{"compound": "hexagonal TaN", "space_group": "P-6m2", "system": "Cd interstitial (Cd_i)", "method": "optB86b-vdW on r2SCAN geometries", "remark": "not checked against measurements; a structure wasn't relaxed in its final electronic state; a lower, disordered structure isn't counted; it pushes an atom of Ta off its site", "solution energy of Cd relative to bulk Cd [eV]": 15.05}
{"compound": "cubic RuSi", "space_group": "Pm-3m", "system": "bound Ar–vacancy pair, with the vacancy on the Ru site,, Ar next to 8 Si and 6 Ru, including the vacancy's formation, Ar taken from Ar gas, removed Ru referred to the pure element", "method": "PBEsol on rescaled r2SCAN geometries", "remark": "not checked against measurements", "dissolution energy neglecting zero-point vibrations [eV]": 9.85, "impurity solution energy after r2SCAN zero-point correction [eV]": 9.89}
{"compound": "MoP", "space_group": "P-6m2", "system": "Ni on Mo's site, rich limits set by the pure elements or spontaneous vacancies, ignoring other compounds", "method": "RPBE on r2SCAN geometries", "remark": "not checked against measurements", "Ni impurity formation energy in the Mo-rich limit, referenced to bulk Ni [eV]": 1.47, "Ni impurity formation energy in the P-rich limit, referenced to bulk Ni [eV]": 0.22}
{"compound": "Ta_i in amorphous Si3N4", "system": "charge +2, Fermi level at mid-gap, mean over cells' lowest sites", "method": "PBEsol on r2SCAN geometries", "remark": "not checked against measurements; a learned potential made the glass; the guest binds to a flaw of the glass in some cells", "solution energy referenced to bulk Ta [eV]": 1.88, "E_sol (ref. free Ta atom) [eV]": -7.05}
{"compound": "an extra Sb atom in hydrogenated amorphous silicon carbide (SiC:H) with 42% H", "system": "charge -1, Fermi level at mid-gap, mean over cells' lowest sites", "method": "r2SCAN meta-GGA", "remark": "not checked against measurements; the glass is a bond-switching model", "solution energy referenced to bulk Sb [eV]": 2.19, "E_sol (ref. free Sb atom) [eV]": -0.35}
{"compound": "trigonal Ni2Al3", "space_group": "P-3m1", "system": "Y atom occupying an Al lattice site (Y_Al), the lowest of the inequivalent sites", "method": "r2SCAN meta-GGA", "remark": "not checked against measurements", "solution energy of Y relative to bulk Y and bulk Al [eV]": 1.84}
{"compound": "hexagonal V2AlC", "space_group": "P63/mmc", "system": "Ga atom occupying a vanadium lattice site (Ga_V)", "method": "optB86b-vdW on r2SCAN geometries", "remark": "not checked against measurements", "solution energy of Ga relative to bulk Ga and bulk V [eV]": 2.89}
{"compound": "hexagonal VN", "space_group": "P-6m2", "system": "Pt atom occupying a vanadium lattice site (Pt_V), rich limits set by the pure elements or spontaneous vacancies, ignoring other compounds", "method": "RPBE on r2SCAN geometries", "remark": "not checked against measurements", "Pt impurity formation energy in the V-rich limit, referenced to bulk Pt [eV]": 5.84, "Pt impurity formation energy in the N-rich limit, referenced to bulk Pt [eV]": 3.89}
{"compound": "cubic WN", "space_group": "Pm-3m", "system": "S interstitial (S_i), most stable site, S takes a site of N and pushes that atom out, S next to 4 W and 8 N, host N displaced off the lattice sites, S taken from S2 gas", "method": "PBEsol on rescaled r2SCAN geometries", "remark": "not checked against measurements; the lowest interstitial has a host atom off its site, which may take a high barrier to reach; in the undisturbed crystal it would dissolve less, bind to vacancies more strongly and perhaps move faster", "dissolution energy neglecting zero-point vibrations [eV]": 2.02, "impurity solution energy after r2SCAN zero-point correction [eV]": 2.08}
{"compound": "tetragonal Ta4N5", "space_group": "I4/m", "system": "Na atom occupying a Ta lattice site (Na_Ta)", "method": "PBEsol on r2SCAN geometries", "remark": "not checked against measurements", "solution energy of Na relative to bulk Na and bulk Ta [eV]": 2.40}
{"compound": "trigonal V2N", "space_group": "P-31m", "system": "Zn atom occupying a vanadium lattice site (Zn_V)", "method": "RPBE on r2SCAN geometries", "remark": "not checked against measurements", "solution energy of Zn relative to bulk Zn and bulk V [eV]": 2.58}
{"compound": "extra Ge atom in amorphous phosphosilicate with eight Si per P", "system": "charge 0, mean over cells' lowest sites", "method": "HSE06 on r2SCAN geometries", "remark": "not checked against measurements; the glass is a bond-switching model", "E_sol (ref. free Ge atom) [eV]": -1.92}
{"compound": "a-In2O3", "system": "one H2 molecule, at one cell's lowest site, centred 2.14 Å from the nearest atom of the undisturbed glass, closest contact H to O 1.98 Å", "method": "PBE0-D3(BJ) on r2SCAN+rVV10 geometries", "remark": "not checked against measurements; a learned potential made the glass; for the intact gas, which may also react with the glass", "incorporation energy relative to the isolated gas species (negative if bound) [eV]": 0.54}
{"compound": "one excess La atom in amorphous Si-rich silicon nitride (SiN) hydrogenated to 13 at.% H", "system": "charge +1, Fermi level at mid-gap, mean over cells' lowest sites", "method": "PBEsol on r2SCAN geometries", "remark": "not checked against measurements; the glass is a bond-switching model", "solution energy referenced to bulk La [eV]": -1.28, "E_sol (ref. free La atom) [eV]": -6.03}
{"compound": "a-MgSiO3", "system": "one Ne atom, at one cell's lowest site, centred 2.51 Å from the nearest atom of the undisturbed glass, closest contact Ne to O 2.68 Å", "method": "PBE0-D3(BJ) on r2SCAN+rVV10 geometries", "remark": "not checked against measurements; a learned potential made the glass", "incorporation energy relative to the isolated gas species (negative if bound) [eV]": 0.08}
{"compound": "orthorhombic TiSi2", "space_group": "Cmcm", "system": "Ru atom occupying a Si lattice site (Ru_Si), the lowest of the inequivalent sites", "method": "r2SCAN meta-GGA", "remark": "not checked against measurements", "solution energy of Ru relative to bulk Ru and bulk Si [eV]": -0.02}